- AgMgF4 in No. 14, (001) slab, 13.5 Å film: LDA electron work function 7.37 eV
- Sn3S4Se2 in C2/m, sheet, 1 layer: PBEsol+D3(BJ) IP 6.20 eV
- rhombohedral BiBaO3, Pd_Bi center (site 2 of 2), 1 in 8: HSE06 (remark: doubtful: a missing or small moment may come from starting with too little spin, or none) calculated electronic gap between occupied and empty levels 0.000 eV
- WHfN in No. 156, (11-20) slab, 7.8 Å film: PBEsol density of states N(E) averaged over approximately EF ± 0.2 eV 0.618 states/eV per atom
- Ir2HfSc, thin film exposing the (100) face, about 9 Å thick ({110} on the underlying cubic axes), with Rh for the outermost Ir: PBEsol (remark: doubtful) density of states N(E) averaged over approximately EF ± 0.2 eV 0.605 states/eV per atom
- MgTeMoO6 in No. 18, nanosheet, 2 layers: rVV10 conduction band minimum below the vacuum level 5.15 eV
- AuAg3S2 in No. 15, V_Ag⁰ center (12-fold site), 24-atom cell: PBEsol calculated width of the largest electronic gap close to EF 0.529 eV, calculated electronic gap between occupied and empty levels 0.000 eV
- V3SiC in Cmcm: r2SCAN+D3(BJ)-ATM density of states N(E) averaged over approximately EF ± 0.4 eV 0.576 states/eV per atom
- Ca5SbP2 in No. 140, V_Ca⁰ center (3-fold site), 32-atom cell, from the pure elements: r2SCAN defect formation enthalpy ΔHf 1.97 eV
- VRb2Cl3F in No. 71, (100) slab, 4.2 Å film: PBEsol+DMFT (remark: not the ground state) largest lasting magnetic moment of any d shell in the paramagnetic regime 2.963 μB, max. d-shell μ_inst 3.014 μB
- ordered MgSi0.5Ge0.5O3 in No. 12: HSE06 calculated VBM–CBM gap 5.73 eV
- Be3Nb in R-3m, neutral Be vacancy (site 3 of 3), 48-atom cell, Nb-rich: PBEsol defect formation enthalpy ΔHf 2.38 eV
- 2H-AlCuO2 in No. 194, (10-10) slab, 7.4 Å film: PBEsol calculated VBM–CBM gap 1.43 eV
- Fe3Ge in Pm-3m, Ag substituting for Fe, 1 in 24: MS-B86bl density of states N(E) averaged over approximately EF ± 0.4 eV 0.648 states/eV per atom, degree of spin polarisation around EF -22.28 %, M_tot per cell 50.65 μB, maximum spin magnetic moment on a single atom 2.321 μB
- NbS2H in No. 160, nanosheet, 1 layer: rev-vdW-DF2 IP 6.89 eV
- InPtCe in No. 189: HSE06 calculated VBM–CBM gap 0.00 eV; vs experiment: band gap = 0 eV (a metal, no gap)
- SnSc8Sb5 in No. 82, Pb_Sb center (site 1 of 2), 1 in 10: PBEsol substitutional energy 1.09 eV
- NiSiP2 in No. 115, V_Ni⁰ center, 32-atom cell: r2SCAN mean outward displacement of first-shell atoms from the defect site -0.003 Å, maximum change in position of a host atom 0.034 Å
- InPt2Ca in No. 194: r2SCAN+SOC formation energy -0.77 eV atom⁻¹
- Mn4VHf in No. 216, Zr_Hf center, 1 in 4: PET-OMat-S (machine-learned potential) substitutional energy 0.25 eV
- ordered Cd0.5Zn0.5S0.625Te0.375 in No. 156, Se_S center (site 5 of 5), 1 in 15: PBEsol substitutional energy 0.01 eV
- GaAsO4 in No. 20, (110) slab, 15.0 Å film: PBEsol γ_surf 0.66 J m⁻²
- PbO in I4/m, neutral O vacancy, 24-atom cell: DD-r2SCANH calculated electronic gap between occupied and empty levels 1.381 eV
- Rb3CrF6 in Fm-3m: vdW-DF net spin moment 0.30 μ_B/atom